Calculations on CoNiGeSi3 in R3m (uniaxially strained by +0.8% along [0001]) with vdW-DF-C09 yield a density of states N(E) averaged over approximately E_F ± 0.2 eV of 0.194 states/eV per atom, an energy relative to the unstrained structure of 0.526 meV per atom and a uniaxial stress (tension positive) of 1.479 GPa.
With vdW-DF, we obtain for SrCaMg4P2As2 in Cm (remark: doubtful) a conduction-band effective mass of 0.37 m0.
With PET-OMAD-S (machine-learned potential), we obtain for TiNb2Mo5 in I4/mmm an elastic stiffness c44 of 42.93 GPa, a ν_H of 0.372, a longitudinal wave speed c_L in a polycrystal of 5.516 km/s, a polycrystalline transverse sound velocity of 2.493 km/s and an elastic-constant Debye temperature T_D of 333.7 K.
Calculations on 2H-silicon carbide in P63mc (+1.2% shear, axes [11-20] and [1-100]) with DFT-r2SCAN yield a calculated minimum vertical band gap of 4.438 eV. As measured, unstrained SiC (3C, F-43m) has a smallest direct gap of 6.0 eV (298 K).